Calculated properties

Task: estimate the r2SCAN molecular dynamics result for the recoil ejection of Br from the surface of Si(100)-(2×1) surface with all dimers doubly occupied by Br (one per dimer atom) (outermost Br atom with 1 Br-Si bond to the surface, 4.879 eV recoil along the outward surface normal, 1.18 nm² cell, 0 K, single trajectory).
Answer: max. Br restoring force 2.36 eV/Å, height of the Br atom above its initial position when the force peaks 0.62 Å, trajectory angle to the surface normal upon detachment of the bromine 19 degrees, lateral translational energy of Br upon detachment from the surface 0.06 eV, instantaneous kinetic energy of the substrate atoms as the Br breaks clear 0.68 eV and maximum atomic displacement in the slab as the Br atom clears the surface 0.34 Å